Simulation summary

We ran DFT (PBEsol) on Si2CGe (space group P3m1) (-1% (0001) biaxial strain) and found that its out-of-plane strain ε⊥ for the (0001) orientation is 0.843 %.

When BaPbHf2O6 (space group P4/mmm) is calculated with DFT (PBE), the frequency of the lowest Γ-point optical mode (negative values denote imaginary frequencies) is -71.35 cm-1.

We ran Stillinger-Weber (force field) on Zn6SSe5 (space group Cm) and found that its B0 is 70 GPa.

We ran DFT (PBEsol) on YScFe4 (space group F-43m) and found that its V/N is 14.2 Å³/atom.

When TaWTi6C8 (space group P2/m) is calculated with GFN1-xTB (tight binding), the V/N is 9.5 Å³/atom.

When Rb2NiTe2 (space group Immm) is calculated with DFT (PBE), the a is 3.910 Å, the unit cell dimension b is 8.181 Å, the cell parameter along the c axis is 10.91 Å, the crystal density is 4.613 g cm⁻³, the mean nearest-neighbour (NN) spacing is 3.014 Å and the shortest Rb–X distance (X in the first shell) is 3.691 Å.

We ran DFT (PBEsol) on ZnZrH6 (space group R-3m) (at p = 5 GPa) and found that its relative volume change is -4.305 %.

When In2Al2PAs3 (space group Cm) is calculated with DFT (PBEsol), the V/N is 24.7 Å³/atom.